Computed values

* HfSi6Ta2(001) (C222, No. 21), 6.6 Å film: DFT-PBEsol mean density of states in a window of roughly ±0.2 eV centred on EF 0.896 states/eV per atom
* BFeNi(010) (Ima2, No. 46), 7.5 Å film: DFT-PBEsol mean density of states in a window of roughly ±0.2 eV centred on EF 0.767 states/eV per atom, electron spin polarization in an energy window around EF -55.58 %, maximum local spin moment 2.491 μB
* C54 TiSi2 (Fddd), (001) surface, 10.6 Å film: DFT-PBE mean density of states in a window of roughly ±0.2 eV centred on EF 0.563 states/eV per atom
* Rh2SnV(100) (I4/mmm, No. 139), 4.0 Å film: DFT-r2SCAN mean density of states in a window of roughly ±0.2 eV centred on EF 0.798 states/eV per atom, electron spin polarization in an energy window around EF 23.41 %, maximum local spin moment 0.845 μB
* AgCu2Sn (P-6m2, No. 187): rev-vdW-DF2 mean density of states in a window of roughly ±0.2 eV centred on EF 0.411 states/eV per atom, average Fermi velocity 9.501 10⁵ m/s
* Li, (11-20) film, about 8 Å thick, with Sc for the outermost Li: DFT (LDA) mean density of states in a window of roughly ±0.2 eV centred on EF 2.122 states/eV per atom
* VGe2As (R3m), sheet, 2 layers: rev-vdW-DF2 mean density of states in a window of roughly ±0.2 eV centred on EF 0.546 states/eV per atom
* B2CoNi(100) (P2_1/m, No. 11), 11.1 Å film: DFT-PBE mean density of states in a window of roughly ±0.2 eV centred on EF 0.598 states/eV per atom
* fcc Ni(111), 14.0 Å film: DFT-PBEsol mean density of states in a window of roughly ±0.2 eV centred on EF 1.724 states/eV per atom, electron spin polarization in an energy window around EF -80.09 %, maximum local spin moment 0.645 μB
* ordered CGe0.5Si2.5 (Cm, No. 8): DFT-PBE mean density of states in a window of roughly ±0.2 eV centred on EF 0.246 states/eV per atom
* AsCu2(100) (P4/nmm, No. 129), 9.4 Å film: r2SCAN+rVV10 mean density of states in a window of roughly ±0.2 eV centred on EF 0.296 states/eV per atom
* orthorhombic Cu2GeSe3: DFT-r2SCAN mean density of states in a window of roughly ±0.2 eV centred on EF 0.124 states/eV per atom
* AlIn3Sb2Bi2 (Fmm2): vdW-DF2 mean density of states in a window of roughly ±0.2 eV centred on EF 0.297 states/eV per atom
* NiTe2, (10-10)-cut slab, about 10 Å thick, with Cl for the outermost Te: DFT-PBE mean density of states in a window of roughly ±0.2 eV centred on EF 0.529 states/eV per atom
* CsCl-type AlRu(110), 10.6 Å film: DFT-PBE mean density of states in a window of roughly ±0.2 eV centred on EF 0.966 states/eV per atom
* Zr3CN2 (Immm), (010) surface, 9.2 Å film: DFT-r2SCAN mean density of states in a window of roughly ±0.2 eV centred on EF 0.226 states/eV per atom
* Hg, (001) film, about 8 Å thick, with Li for the outermost Hg: DFT-PBE mean density of states in a window of roughly ±0.2 eV centred on EF 0.512 states/eV per atom
* TaW, (100)-cut slab, about 8 Å thick, with Nb for the outermost Ta: DFT-PBE mean density of states in a window of roughly ±0.2 eV centred on EF 1.065 states/eV per atom
* CCrS (Pmn2_1, No. 31): DFT (LDA) (remark: doubtful: the cell's symmetry or starting geometry may have kept it from a lower structure) mean density of states in a window of roughly ±0.2 eV centred on EF 0.619 states/eV per atom
* SiTi(010) (Cmmm, No. 65), 12.3 Å film: DFT-PBEsol mean density of states in a window of roughly ±0.2 eV centred on EF 0.697 states/eV per atom
* BiHfPd(110) (I4mm, No. 107), 7.2 Å film: DFT-PBEsol mean density of states in a window of roughly ±0.2 eV centred on EF 0.972 states/eV per atom
* ScGaAl2P4 (P4/mmm): DFT-r2SCAN mean density of states in a window of roughly ±0.2 eV centred on EF 0.251 states/eV per atom
* ZrTa2C3 (Immm), (001) surface, 9.6 Å film: DFT-PBE mean density of states in a window of roughly ±0.2 eV centred on EF 0.382 states/eV per atom
* N3V2Zr(10-10) (P-3m1, No. 164), 5.2 Å film: DFT-PBEsol mean density of states in a window of roughly ±0.2 eV centred on EF 0.489 states/eV per atom